Crystal; Symmetry; System; Functional; Remark; Result
α-cristobalite SiO2(101) with 4.9 single silanols per nm²; -; "N atom (in AlClH2N; bonded to 2 H and Al; accepting an H bond from O) of the adsorbed product of the step O-AlCl2* + NH3 → O-AlCl(NH2)* + HCl (earlier: AlCl3 monomer binds at O-H and loses Cl as HCl), coverage 0.61 per nm²"; HSE06 ΔSCF on r2SCAN+rVV10 geometries; "not checked against measurements; the product may have lower forms"; core-level N 1s binding-energy shift (relative to N bonded to 3 H in gaseous NH3) -1.26 eV
wurtzite GaN; P63mc; vacancy of N next to interstitial H, charge 0, atom: N with 4 Ga at 1.92 to 1.96 Å, 3.3 Å from the defect; HSE06 ΔSCF on r2SCAN geometries; such values missed their lab check; core-level N 1s binding-energy shift (relative to the perfect crystal) -0.38 eV
clean Si-Co-Si trilayer-terminated CoSi2(111); -; "N atom (in C6H18N3Sn; bonded to 2 C and Sn, and to Si of the surface; one of 2 alike) of reacted Sn(NMe2)4 (split into C6H18N3Sn (on Co and Si) and C2H6N (on Si)), adsorbate coverage of 0.91 per nm²"; PBEsol ΔSCF on r2SCAN+rVV10 geometries; "not checked against measurements; other products may be lower"; core-level N 1s binding-energy shift (relative to N bonded to 2 C and Sn in gaseous Sn(NMe2)4, after adding the adsorbate-free surface's work function) 0.68 eV
nitrided SiO2 on 4H-SiC(11-20); -; "N atom (bonded to 1 H at 1.01 Å and 2 Si at 1.73 to 1.75 Å; bonded to the added H; 0.7 Å into the 4H-SiC from the interface) at a Si vacancy with added 4 H (charge 0; 1.9 Å into the 4H-SiC from the interface) in a stack"; r2SCAN ΔSCF on HSE06 geometries; "atoms' shifts narrowly missed their lab check; one small model of the interface"; core-level N 1s binding-energy shift (relative to the same atom without the defect) 0.53 eV
Si(100)-(2×1):H with H–Si–Si–H dimers; -; "N atom (in C9H24HfN3; bonded to 2 C and Hf; one of 3 alike) of the adsorbed product of the step Si-H* + Hf(NEtMe)4 → Si-Hf(NEtMe)3* + HNEtMe, adsorbate coverage of 0.85 per nm²"; r2SCAN ΔSCF on r2SCAN+rVV10 geometries; "not checked against measurements; the product may have lower forms"; "core-level N 1s binding-energy shift (relative to N bonded to 2 C and Hf in gaseous Hf(NEtMe)4) -0.02 eV; initial-state part of the N 1s shift (relative to N bonded to 2 C and Hf in gaseous Hf(NEtMe)4) 1.20 eV; final-state (screening) part of the N 1s shift (relative to N bonded to 2 C and Hf in gaseous Hf(NEtMe)4) -1.22 eV"
amorphous Al2O3 with 7.2 OH per nm²; -; N atom (bonded to 2 C and Si, and to Al of the surface) of intact adsorbed SiH(NMe2)3, coverage 0.90 per nm²; r2SCAN ΔSCF on r2SCAN+rVV10 geometries; "not checked against measurements; one small patch, and a learned potential made the glass; the surface is metastable, as it has a lower form"; "core-level N 1s binding-energy shift (relative to N bonded to 2 C and Si in gaseous SiH(NMe2)3) 1.22 eV; initial-state part of the N 1s shift (relative to N bonded to 2 C and Si in gaseous SiH(NMe2)3) 2.26 eV; final-state (screening) part of the N 1s shift (relative to N bonded to 2 C and Si in gaseous SiH(NMe2)3) -1.04 eV"
beta-Si3N4; -; platinum replacing silicon, charge 0, atom: N with 2 Si at 1.70 to 1.71 Å and 1 Pt at 1.88 Å, 1.9 Å from the defect; PBEsol ΔSCF on r2SCAN geometries; such values missed their lab check; "core-level N 1s binding-energy shift (relative to the same site in the perfect crystal) -0.11 eV; core-level N 1s binding-energy shift (relative to the mean over N's sites in the perfect crystal) -0.39 eV"
bare Rh(111); -; "N atom (bonded to 2 C and Hf, and to Rh of the surface; one of 3 alike) of intact adsorbed Hf(NMe2)4, coverage 1.01 per nm²"; PBEsol ΔSCF on r2SCAN+rVV10 geometries; not checked against measurements; core-level N 1s binding-energy shift (relative to N bonded to 2 C and Hf in gaseous Hf(NMe2)4, after adding the adsorbate-free surface's work function) 0.85 eV
hydroxylated (-111) face of monoclinic-phase HfO2 bearing 2.3 terminal and 2.3 bridging OH groups per square nanometer; -; "N atom (in C4H12HfN2; bonded to 2 C and Hf) of the adsorbed product of the step O-H* + O-Hf(NMe2)3* → (O)2Hf(NMe2)2* + HNMe2 (earlier: Hf(NMe2)4 binds at O-H and loses NMe2 as HNMe2), adsorbate coverage of 0.76 per nm²"; PBEsol ΔSCF on r2SCAN+rVV10 geometries; "not checked against measurements; the product may have lower forms"; core-level N 1s binding-energy shift (relative to N bonded to 2 C and Hf in gaseous Hf(NMe2)4) -0.36 eV
ZnGaInO4; P2/m, monoclinic; complex of nitrogen replacing oxygen and tungsten replacing indium, Ga and Zn ordered in rows, charge +2, on the In site with 6 O at 2.17 to 2.23 Å and the O site with 1 Ga at 1.94 Å and 3 In at 2.21 to 2.23 Å, atom: N with 1 W at 1.80 Å, 1 Ga at 2.05 Å and 2 In at 2.41 to 2.42 Å, part of the defect; PBEsol ΔSCF on r2SCAN geometries; such values missed their lab check; core-level N 1s binding-energy shift (relative to N on O's site at charge -1) 1.92 eV
clean NiAl(110) slab; -; "N atom (in N2; bonded to N) of reacted N2O (split into N2 (on Ni) and O (on Al and Ni)), adsorbate coverage of 1.08 per nm²"; PBEsol ΔSCF on r2SCAN+rVV10 geometries; "not checked against measurements; other products may be lower"; core-level N 1s binding-energy shift (relative to N bonded to N and O in gaseous N2O, after adding the adsorbate-free surface's work function) -8.31 eV
Ru(0001), with a quarter layer of O in hcp hollows (2×2); -; "N atom (bonded to 2 C and Sn; one of 2 alike) of intact adsorbed Sn(NMe2)4, coverage 0.99 per nm²"; PBEsol ΔSCF on r2SCAN+rVV10 geometries; "not checked against measurements; at best metastable, as a reacted form is lower; a bond of the surface opens"; core-level N 1s binding-energy shift (relative to N bonded to 2 C and Sn in gaseous Sn(NMe2)4, after adding the adsorbate-free surface's work function) -0.95 eV
Si3N4/GaN system (polar GaN orientations); -; "N atom (bonded to 2 Si at 1.77 to 1.80 Å and 1 Ga at 1.99 Å; 2.7 Å from the defect's centre; 1.3 Å into the amorphous Si3N4 from the interface at the Ga face (0001) of GaN) at an N vacancy (charge +1; 1.5 Å into the amorphous Si3N4 from the interface at the Ga face (0001) of GaN) in a stack"; r2SCAN ΔSCF on HSE06 geometries; "atoms' shifts narrowly missed their lab check; one small model of the interface; a bond of the stack has broken; includes this model's interface dipole"; core-level N 1s binding-energy shift (relative to the mean line inside the GaN without the defect) 0.14 eV
clean RuAl(110) slab; -; "N atom (bonded to 2 C and Ti, and to Ru of the surface; one of 2 alike) of intact adsorbed Ti(NMe2)4, adsorbate coverage of 1.00 per nm²"; PBEsol ΔSCF on r2SCAN+rVV10 geometries; not checked against measurements; core-level N 1s binding-energy shift (relative to N bonded to 2 C and Ti in gaseous Ti(NMe2)4, after adding the adsorbate-free surface's work function) 0.51 eV
SiO2 on the polar faces of GaN; -; "N atom (bonded to 1 Si at 1.84 Å and 3 Ga at 1.97 to 2.06 Å; 2.4 Å from the defect's centre; 0.3 Å into the GaN from the interface at the N face (000-1) of GaN) at interstitial H (charge -1; 2.0 Å into the GaN from the interface at the N face (000-1) of GaN) in a stack"; HSE06 ΔSCF; "atoms' shifts narrowly missed their lab check; one small model of the interface"; core-level N 1s binding-energy shift (relative to the same atom without the defect) -1.04 eV
clean C54-TiSi2(001); -; N atom (bonded to 2 C, and to Si and Ti of the surface) of intact adsorbed pyridine, adsorbate coverage of 0.64 per nm²; PBEsol ΔSCF on r2SCAN+rVV10 geometries; "not checked against measurements; the thin slab distorts; the surface is metastable, as it has a lower form"; core-level N 1s binding-energy shift (relative to N bonded to 2 C in gaseous pyridine, after adding the adsorbate-free surface's work function) -1.90 eV
h-BN; P63/mmc; Al on B's site, at the measured lattice, charge 0, atom: N with 2 B at 1.41 Å and 1 Al at 1.75 Å, 1.7 Å from the defect; HSE06 ΔSCF on r2SCAN geometries; such values missed their lab check; core-level N 1s binding-energy shift (relative to the perfect crystal) -1.30 eV
Si3N4/Al0.25Ga0.75N system (polar Al0.25Ga0.75N orientations); -; "N atom (bonded to 3 Si at 1.70 to 2.04 Å; 2.0 Å from the defect's centre; 1.8 Å into the amorphous Si3N4 from the interface at the N face (000-1) of Al0.25Ga0.75N) at a Si dangling bond (backed by three N) (charge -1; 1.0 Å into the amorphous Si3N4 from the interface at the N face (000-1) of Al0.25Ga0.75N) in a stack"; HSE06 ΔSCF; "atoms' shifts narrowly missed their lab check; one small model of the interface; includes this model's interface dipole"; core-level N 1s binding-energy shift (relative to the mean line inside the Al0.25Ga0.75N without the defect) -0.81 eV
bare monoclinic ZrO2(-111); -; N atom (bonded to 2 C and Hf) of intact adsorbed HfCp(NMe2)3, coverage 0.75 per nm²; PBEsol ΔSCF on r2SCAN+rVV10 geometries; not checked against measurements; core-level N 1s binding-energy shift (relative to N bonded to 2 C and Hf in gaseous HfCp(NMe2)3) -0.47 eV
H:Si0.5Ge0.5(100)-(2×1) with both atoms of every dimer singly H-terminated; -; "N atom (in N2, which has no bond to the surface; bonded to N; one of 2 alike) of reacted N2O (split into N2 (with no bond to the surface) and O (on Si)), adsorbate coverage of 0.82 per nm²"; r2SCAN ΔSCF on r2SCAN+rVV10 geometries; "not checked against measurements; one random arrangement of the alloy; other products may be lower; less sure, as electrons probably drifted into a level that the hole pulls down; a charge-transfer final state, so the main line may lie higher"; "core-level N 1s binding-energy shift (relative to N bonded to N in gaseous N2O) -2.73 eV; final-state (screening) part of the N 1s shift (relative to N bonded to N in gaseous N2O) -2.83 eV"
Al2O3 on (0001)-oriented Al0.25Ga0.75N; -; "N atom (bonded to 3 Ga at 1.97 to 2.02 Å and 1 Al at 2.04 Å; 2.6 Å from the defect's centre; 0.7 Å into the Al0.25Ga0.75N from the interface at the N face (000-1) of Al0.25Ga0.75N) at an O vacancy (charge +2; 1.1 Å into the amorphous Al2O3 from the interface at the N face (000-1) of Al0.25Ga0.75N) in a stack"; PBEsol ΔSCF on HSE06 geometries; "atoms' shifts narrowly missed their lab check; one small model of the interface; the glass has partly ordered; includes a wider rearrangement of the stack; not converged with the cell's size"; "core-level N 1s binding-energy shift (relative to the same atom without the defect) 0.76 eV; initial-state part of the N 1s shift (relative to the same atom without the defect) 0.89 eV"
bare Mo(110); -; "N atom (bonded to 2 C and Zr, and to Mo of the surface; one of 3 alike) of intact adsorbed Zr(NMe2)4, coverage 0.89 per nm²"; PBEsol ΔSCF on r2SCAN+rVV10 geometries; not checked against measurements; core-level N 1s binding-energy shift (relative to N bonded to 2 C and Zr in gaseous Zr(NMe2)4, after adding the adsorbate-free surface's work function) 0.51 eV
hydroxylated anatase TiO2(001), with 4.7 terminal OH per nm²; -; "N atom (in C4H12N2Ti; bonded to 2 C and Ti, and to Ti of the surface) of the adsorbed product of the step O-H* + O-Ti(NMe2)3* → (O)2Ti(NMe2)2* + HNMe2 (earlier: Ti(NMe2)4 binds at O-H and loses NMe2 as HNMe2), coverage 0.78 per nm²"; PBEsol ΔSCF on r2SCAN+rVV10 geometries; "not checked against measurements; the real surface's full reconstruction is left out; the product may have lower forms"; core-level N 1s binding-energy shift (relative to N bonded to 2 C and Ti in gaseous Ti(NMe2)4) 0.77 eV
Si3N4 with an overlayer of SiO2; -; "N atom (bonded to 4 Si at 1.76 to 1.98 Å; 1.9 Å from the defect's centre; 3.5 Å into the amorphous Si3N4 from the interface) at a Si dangling bond (backed by two N and one O) (charge +1; 1.9 Å into the amorphous Si3N4 from the interface) in a stack"; HSE06 ΔSCF; "atoms' shifts narrowly missed their lab check; one small model of the interface"; core-level N 1s binding-energy shift (relative to the same atom without the defect) 1.85 eV